When diffusion of gallium along a Σ7 (321)[-111] symmetrical tilt grain boundary in face-centered cubic gold is calculated with r²SCAN (remark: this method missed its lab check), the segregation energy relative to the most stable site in bulk Au (negative = favourable) is -0.55 eV.